With HISS+SOC, we obtain for AgCuAl2Se4 (I-42m, no. 121) a theoretical smallest valence-to-conduction band gap at the same k-point of 2.149 eV.

With mBEEF, we obtain for the (0 0 1) surface of FrCdI3 (C2/m, no. 12) (6.1 Å film) a theoretical smallest valence-to-conduction band gap at the same k-point of 3.979 eV.

Calculations on In2W3O12 (Pbcn, no. 60) with HSE yield a theoretical smallest valence-to-conduction band gap at the same k-point of 6.247 eV.

Calculations on the (010) surface of Ba2CaS3 (Immm) (12.3 Å film) with sX-LDA yield a theoretical smallest valence-to-conduction band gap at the same k-point of 2.643 eV.

Calculations on the (010) surface of Sn2BiSbSe5 (Cm) (11.7 Å film) with GGA-PBEsol yield a theoretical smallest valence-to-conduction band gap at the same k-point of 0.617 eV.

With HISS, we obtain for Rb2PtAs2 (Cmcm, no. 63) a theoretical smallest valence-to-conduction band gap at the same k-point of 1.666 eV.

Calculations on NaAlH4 (I41/a) with GW (G₀W₀@PBEsol) yield a theoretical smallest valence-to-conduction band gap at the same k-point of 6.840 eV.

Calculations on the (0 1 0) surface of Pb2CdSeTe2 (Imm2, no. 44) (9.3 Å film) with GGA-PBEsol yield a theoretical smallest valence-to-conduction band gap at the same k-point of 0.367 eV.

Calculations on Sr2CN2F2 (P-3m1, no. 164) with HISS yield a theoretical smallest valence-to-conduction band gap at the same k-point of 5.553 eV.

With HSE, we obtain for the (1 0 0) surface of K2MgGeSe4 (I-42m, no. 121) (11.9 Å film) a theoretical smallest valence-to-conduction band gap at the same k-point of 3.197 eV.

Calculations on the (100) surface of GaAl2AsSb2 (I-4m2) (10.6 Å film) with r2SCAN+D3(BJ)-ATM yield a theoretical smallest valence-to-conduction band gap at the same k-point of 1.042 eV.

With TASK, we obtain for the (10-10) surface of KRhSe2 (P-3m1) (16.5 Å film) a theoretical smallest valence-to-conduction band gap at the same k-point of 0.977 eV.

Calculations on the (1 0 0) surface of YAgS2 (C2/m, no. 12) (13.0 Å film) with r²SCAN yield a theoretical smallest valence-to-conduction band gap at the same k-point of 2.415 eV.

Calculations on the (11-20) surface of RbLaSe2 (R-3m, no. 166) (8.8 Å film) with HSE yield a theoretical smallest valence-to-conduction band gap at the same k-point of 3.061 eV.

With r²SCAN, we obtain for the (1 1 0) surface of Rb2MgCdF6 (Fm-3m, no. 225) (11.9 Å film) a theoretical smallest valence-to-conduction band gap at the same k-point of 3.467 eV.

Calculations on the (0 0 1) surface of BaSnS3 (Pnma, no. 62) (7.3 Å film) with HSE yield a theoretical smallest valence-to-conduction band gap at the same k-point of 2.087 eV.